Computed values

[r2SCAN+rVV10] clean Si(001)-2x1, rebonded SB-stepped, reaction PH3(g) → PH2* + H* (dissociative adsorption) at the two atoms of the upper terrace's last dimer (bare Si and bare Si), 4.73 nm² surface cell (remark: a bare dimer is flat rather than buckled in some state; the steps were kept buckled, though a level form with spins is lower in some methods): ΔZPE‡ (transition state minus adsorbed state) = -0.09 eV, ZPE correction to the apparent activation barrier, measured from the separated reactants = 0.00 eV, ΔZPE_ads before reaction = 0.09 eV
[r2SCAN+rVV10] amorphous SiO2 surface bearing 4.1 OH per square nanometre, etch step (*O)2SiF2 + H2O(g) → (*O)SiF2(OH) + *OH (H2O breaking the Si-O back bond), initial first coordination shell of one Si: F at 1.58, 1.58 Å and O at 1.59, 1.61 Å, in-plane cell area 1.45 nm² (remark: one patch of a glass that a learned potential made; one site of one small amorphous model; the reference surface relaxed to a lower form; the surface is metastable, as it has a lower form): zero-point energy correction to the activation barrier, relative to the adsorbed state = -0.12 eV, zero-point vibrational energy correction to the TS energy, with separated reactants as the zero of energy = -0.01 eV, zero-point energy correction to the pre-reaction adsorption energy = 0.11 eV, zero-point contribution to the reaction energy, referenced to the separated reactants and taken to the product = 0.08 eV
[r2SCAN+rVV10] Mo(110) with 8.0 F/nm² on the terrace, etch step *MoOF2 + *F → MoOF3(g) (the Mo is an adatom, and takes F from the terrace), 1.12 nm² surface cell (remark: a structure isn't fully relaxed): ΔZPE from the path's initial state to the transition state = -0.02 eV
[r2SCAN+rVV10] AlN(10-10), with one NH2 on each top Al and one H on each top N, reaction N-AlMe2* + H → N-AlMe(CH2)* + H2 (hydrogen abstraction by a radical; following N-H* + AlMe3 → N-AlMe2* + CH4; the grafted Al is bonded to one N and one NH2 of the surface), 0.93 nm² cell: zero-point correction to the barrier height measured from the adsorbed reactants = -0.06 eV, ZPE(TS) − ZPE(separated reactants) = -0.05 eV, reaction zero-point energy change ΔZPE (infinitely separated reactants to infinitely separated products) = -0.08 eV
[r2SCAN+rVV10] OH-terminated α-Al2O3(0001) with a bridging-OH coverage of 15.3 per nm², reaction O-AlMe2* + H2O2 → O-AlMe(OMe)* + H2O (oxidant's insertion; following O-H* + AlMe3 → O-AlMe2* + CH4; the grafted Al is bonded to one O and one OH of the surface), 1.37 nm² surface cell: ΔZPE‡ (transition state minus adsorbed state) = -0.07 eV, ZPE correction to the apparent activation barrier, measured from the separated reactants = 0.02 eV, ΔZPE_ads before reaction = 0.08 eV, change in the reaction energy on including ZPE, for separated reactants going to separated products = 0.04 eV
[r2SCAN+rVV10] H-terminated Si(001)-(2×1) with one subsurface Sb atom directly below the reaction site, reaction H* + H* → H2(g) (recombinative desorption) at the two atoms of one dimer (Si-H and Si-H), 2.36 nm² surface cell (remark: its electronic state is in doubt): ZPE correction to Ea = -0.16 eV
[r2SCAN+rVV10] bare β-Si3N4(0001), reaction Si2Cl6 → SiCl3* + SiCl3* (dissociative adsorption; SiCl3 = trichlorosilyl), 1.50 nm² cell: zero-point correction to the barrier height measured from the adsorbed reactants = -0.03 eV, ZPE(TS) − ZPE(separated reactants) = 0.02 eV, ZPE correction to E_ads (before reaction) = 0.06 eV
[r2SCAN+rVV10] monoclinic HfO2(001) ALD starting surface with 7.6 bridging hydroxyls (OH) per nm², reaction O-H* + ZnEt2 → O-ZnEt* + C2H6 (first ligand exchange), 1.06 nm² surface cell: ΔZPE‡ (transition state minus adsorbed state) = -0.12 eV, ZPE correction to the apparent activation barrier, measured from the separated reactants = -0.09 eV, ΔZPE_ads before reaction = 0.03 eV, change in the reaction energy on including ZPE, for separated reactants going to separated products = 0.01 eV